Calculated properties

- Mg4Pd3Zn (R-3m): DFT (PBEsol) volume per atom 16 Å^3/atom
- TiCoGe (P-62m): r2SCAN meta-GGA (remark: doubtful: it relaxed to a cell whose proportions differ from the given one's by over 8%) net magnetic moment μ 0.5 μ_B/atom
- silver gallium telluride (I-42d), -0.5% axial strain in the [110] direction: DFT (PBEsol) (remark: doubtful: the gap is so narrow that the bands may be inverted) direction-averaged hole mass mh (harmonic mean) 0.078 m_e
- thortveitite-type indium disilicate, under 10 GPa: GW (G0W0 from HSE06) calculated electronic band gap 6.1 eV
- In4BPAs4 (Imm2): DFT (PBEsol) ΔHf 0.0 eV per atom
- SSeSi (Pm): r2SCAN+D3(BJ) relative energy E_rel (reference: Pmm2 ordering) -4.174 meV per atom
- Sn4Ti6Zr (R-3m): DFT (PBEsol) ΔHf -0.5 eV per atom
- indium(I) selenide (C2/m): HSE06 hybrid DFT (remark: doubtful: it includes the strain energy of another functional's geometry) ΔHf -0.3 eV per atom
- C26H12Cl4GaTe14 (P2_1/m): r2SCAN+D3(BJ) volume per atom 19 Å^3/atom
- Mo4AlGeC2 (P-6m2), on the lattice of Nb4AlGeC2: HSE06 hybrid DFT calculated electronic band gap 0.0 eV
- O7Si2Ti2 (C2/m), +1.5% axial strain in the [010] direction: DFT-LDA density of states N(E) averaged over approximately EF ± 0.4 eV 0.558 states/eV per atom, spin polarisation near the Fermi level 55.32 %, largest single-site spin moment (m_max) 0.749 μ_B
- ReTaTe4 (Pmma): rev-vdW-DF2 onset of the high-absorption region (α ≥ 10/μm) 1.063 eV, R at 589 nm 43.93 %, refractive index at a wavelength of 589 nm 4.439, extinction coefficient k at 589 nm 1.444, refractive index at a wavelength of 193 nm 1.554, extinction coefficient k at 193 nm 2.120
- BiCu2F8Sr (P-1): SevenNet-l3i5 (machine-learned potential) ΔHf -2.4 eV per atom
- C2H5N3O3 (Cc): vdW-DF3-opt1 conduction-band effective mass 2.21 m_e
- platinum tetrafluoride (I4_1md), +1.5% axial strain in the [110] direction: BLYP ΔE vs. the undeformed cell -0.214 meV per atom, axial stress under uniaxial loading (tensile positive) 0.224 GPa
- Co3PdPt2 (Amm2), spins alternating (010) planes: vdW-DF2 density of states N(E) averaged over approximately EF ± 0.4 eV 1.452 states/eV per atom, largest single-site spin moment (m_max) 1.793 μ_B
- Pd7Cd (Fm-3m), -1.2% biaxial strain in the (110) plane: GFN1-xTB (tight binding) volume per atom 16 Å^3/atom
- Ga4Sb2SnTe (Cm): r2SCAN+SOC (remark: doubtful: it includes the strain energy of another functional's geometry) relative energy E_rel (reference: I-42m ordering) 29.30 meV per atom
- Ga2SSb2Se5 (Cm): HSE06+D3 calculated electronic band gap 0.8 eV
- Al2C2Cr3Hf (P3m1): SevenNet-l3i5 (machine-learned potential) elastic stiffness c44 66.45 GPa, ν (Hill average) 0.321, longitudinal wave velocity of the polycrystalline aggregate 6.132 km/s, transverse acoustic velocity vT in polycrystalline form 3.146 km/s, Debye temperature derived from elastic moduli 449.6 K
- Cu4Ge2Se3S3 (Pm): DFT-LDA (remark: doubtful: it includes the strain energy of another functional's geometry) ΔE relative to the Pmm2 ordered structure (56% unlike pairs) 126.6 meV per atom
- BaSnAs (P21/m): TM calculated electronic band gap 0.0 eV
- CdLi4N2 (C2/m), +2.4% (0001) biaxial strain: r2SCAN meta-GGA direction-averaged hole mass mh (harmonic mean) 1.209 m_e, median of the optical transition energies 4.096 eV, ΔE vs. the undeformed cell 4.839 meV per atom, mean in-plane normal stress in the tension-positive convention 3.429 GPa
- Ca2ClCrO3 (P4/nmm): DFT-LDA G_Hill 57.80 GPa, Young's modulus (Voigt–Reuss–Hill average) 143.9 GPa, elastic stiffness c11 230.1 GPa, elastic stiffness c12 64.99 GPa, elastic stiffness c13 52.25 GPa, elastic stiffness c33 107.1 GPa